VOF3 (vanadium trifluoride oxide) (space group #14) by r²SCAN+rVV10 → F rms displacement from equilibrium along a, ⟨u_a²⟩^(1/2), at 298 K 0.117 angstrom, root mean square displacement (RMSD) of F along the crystallographic b axis at 298 K 0.121 angstrom, rms vibrational amplitude of fluorine in the c direction at 298 K 0.120 angstrom
Ta2IrGa3 (space group P63/mmc), 193Ir Mössbauer spectrum by r2SCAN meta-GGA → iridium quadrupole splitting Δ 0.39 mm/s, electric field gradient Vzz at Ir 2.51 ×10²¹ V/m², EFG asymmetry parameter η at the Ir site 0.00